Simulation summary

Task: estimate the r2SCAN+rVV10 result for TlLaS2 (R-3m).
Answer: conduction-band effective mass parallel to the ab plane 1.5 mₑ and electron effective mass along the c axis 2.2 mₑ

Task: estimate the DFT (r2SCAN) result for CaYZnIn (P4mm, #99).
Answer: magnetic moment at the Y site 0.11 μB

Q: What does DFT (r2SCAN) give for MoPtSi (Pnma, #62)?
A: The distance between the nearest platinum and silicon atoms is 2.36 Å and the distance between the nearest molybdenum and silicon atoms is 2.45 Å.

Task: estimate the DFT (r2SCAN) result for Cd$_2$ScNbO$_6$ (P2$_1$/c, #14).
Answer: mean atoms-in-molecules (AIM) charge on Cd 1.34 e, mean atoms-in-molecules (AIM) charge on Sc 2.13 e, mean atoms-in-molecules (AIM) charge on Nb 2.89 e and mean atoms-in-molecules (AIM) charge on O -1.28 e

Task: estimate the r2SCAN+rVV10 result for Tl$_3$U$_2$NpS$_6$ (C2/m, #12).
Answer: abs(m$_{spin}$) on U (SOC) 2.34 μB and abs(m$_{spin}$) on Np (SOC) 3.53 μB

Q: What does r2SCAN+rVV10 give for C$_{10}$H$_{10}$Ag$_3$N$_3$O$_{12}$S$_2$ (Pc, #7)?
A: The energy above the ground-state hull is 316 meV per atom, the cohesion energy is 4.61 eV per atom and the crystallographic density D$_x$ is 2.96 g/cm^3.

Task: estimate the DFT (r2SCAN) result for LaAgSn (P63mc).
Answer: R(450 nm) 54 %, R(550 nm) 50 %, R(633 nm) 55 % and R(650 nm) 56 %

Task: estimate the DFT (r2SCAN) result for Sc6Ru5Sb (Immm).
Answer: formation energy -0.7 eV per atom

Task: estimate the DFT (r2SCAN) result for Ba2PdGa3Sn4 (P-4m2).
Answer: R(450 nm) 56 %, R(550 nm) 53 %, R(633 nm) 55 % and R(650 nm) 56 %

Q: What does DFT (r2SCAN) give for Ba$_2$Ag$_3$AuGa$_4$ (P$\bar{4}$m2, #115)?
A: The C11 is 93.8 GPa, the C12 is 26.2 GPa, the C13 is 50.2 GPa, the C33 is 66.2 GPa, the C44 is 20.7 GPa and the C66 is 6.2 GPa.

Task: estimate the DFT (r2SCAN) result for Fe$_3$RhPd$_2$ (Cmmm, #65).
Answer: real relative permittivity (n² − k²) at 633 nm -1.6 and Im(ε) at 633 nm 28

Task: estimate the DFT (r2SCAN) result for CrMnRu$_4$ (Amm2, #38).
Answer: C11 443 GPa, C12 116 GPa, C13 133 GPa, C22 403 GPa, C23 153 GPa and C33 409 GPa

Task: estimate the DFT (r2SCAN) result for Sc$_6$Ge$_2$PTe$_3$ (C2/m, #12).
Answer: volume-normalized absorption cross section of a small nanosphere in water (400–700 nm) 14 μm²/μm³ and volume-normalized absorption cross section of a small nanosphere in water (700–1350 nm) 4.2 μm²/μm³

Q: What does r2SCAN+rVV10 give for Tl$_2$Cd$_3$Cl$_8$ (C2/m, #12)?
A: The normalized first moment of the occupied Cl 3p projected density of states about the VBM is -1.88 eV.

Q: What does r2SCAN+rVV10 give for CrUS$_4$ (P2/m, #10)?
A: The fully spin-polarised energy range at the top of the valence band is 0.31 eV and the energy of the other spin channel's band edge above the conduction band minimum is 0.57 eV.

Task: estimate the DFT (r2SCAN) result for V$_2$Pd$_9$Sb (P4/mmm, #123).
Answer: shear modulus 70.3 GPa, Young's modulus E 186 GPa, Poisson coefficient 0.32, crystallographic density D$_x$ 10.8 g/cm^3, incompressibility K 172 GPa and universal anisotropy index A^U 0.34

Q: What does r2SCAN+rVV10 give for Pb3Te2At2 (C2/m)?
A: The hole effective mass along the b axis is 0.11 mₑ, the hole effective mass m$_h$* at 15° from [100] is 0.26 mₑ and the hole effective mass at 15° from the normal to the ab plane is 5.5 mₑ.

Task: estimate the DFT (r2SCAN) result for Rb2PdAuO4 (Amm2).
Answer: V/N 21 Å^3/atom

Q: What does DFT (r2SCAN) give for CrRh$_5$Pd$_2$ (I4/mmm, #139)?
A: The μ_0M_s is 0.051 T and the spin polarization of the density of states at the Fermi level is 33 %.

Q: What does DFT (r2SCAN) give for LaRh$_6$GeSb$_3$ (P$\bar{6}$m2, #187)?
A: The N(E$_F$) including spin-orbit coupling is 0.55 per eV per atom.

Task: estimate the DFT (r2SCAN) result for La4CoSn2 (P21/m).
Answer: ρλ product along the least favorable axis 60.4 ×10⁻¹⁶ Ω m²

Task: estimate the DFT (r2SCAN) result for Ruddlesden-Popper Ba$_2$ZrO$_4$ (I4/mmm, #139).
Answer: compression modulus 117 GPa

Q: What does DFT (r2SCAN) give for L12 ScPd$_3$?
A: The occupation n_3d per Sc atom is 1.7, the occupied Sc 3d band centre relative to E$_F$ is -2.58 eV, the occupation n_4d per Pd atom is 9.3 and the occupied Pd 4d band centre relative to E$_F$ is -2.72 eV.

Task: estimate the r2SCAN+rVV10 result for BiCdI (P21/m).
Answer: occupation n_6s per Bi atom 1.9, normalized first moment of the occupied Bi 6s projected density of states about the VBM -10.29 eV, occupation n_6p per Bi atom 3.4, normalized first moment of the occupied Bi 6p projected density of states about the VBM -1.83 eV, occupation n_4d per Cd atom 10 and normalized first moment of the occupied Cd 4d projected density of states about the VBM -8.88 eV

Task: estimate the r2SCAN+U result for Na$_6$CrCl$_8$ (I4/mmm, #139).
Answer: magnetic moment per atom 0.3 μB/atom

Task: estimate the DFT (r2SCAN) result for NiSnTe (Pca21).
Answer: ħω_p 1.57 eV, rms electron group velocity at E$_F$ 3.01 ×10⁵ m/s, ρλ 64.3 ×10⁻¹⁶ Ω m², minimum plasma frequency 1.26 eV, maximum plasma frequency 1.77 eV and ρ × λ (best axis) 51.5 ×10⁻¹⁶ Ω m²

Q: What does DFT (r2SCAN) give for TlCuFeSe2 (I-4m2)?
A: The formation energy is -0.3 eV per atom.

Q: What does DFT (r2SCAN) give for AgRh(SO$_4$)$_2$ (C2/m, #12)?
A: The compression modulus is 58 GPa.

Q: What does hybrid DFT (HSE06) give for Sb$_2$AsP (R3m, #160)?
A: The calculated E$_g$ is 0.0 eV.

Q: What does DFT (r2SCAN) give for NaAgGeF$_6$ (P$\bar{3}$1c, #163)?
A: The formation energy is -2.5 eV per atom.

Q: What does DFT (r2SCAN) give for Pd$_5$Pt$_4$Zn (Pmmm, #47)?
A: The first-neighbor distance r(Pd–Pd) is 2.67 Å, the distance between the nearest palladium and zinc atoms is 2.73 Å, the distance between the nearest platinum and zinc atoms is 2.74 Å and the distance between the nearest palladium and platinum atoms is 2.76 Å.

Q: What does r2SCAN+U+rVV10 give for NaLi2VBr6 (R3)?
A: The distance between the nearest vanadium and bromine atoms is 2.56 Å, the distance between the nearest lithium and bromine atoms is 2.63 Å and the distance between the nearest sodium and bromine atoms is 2.83 Å.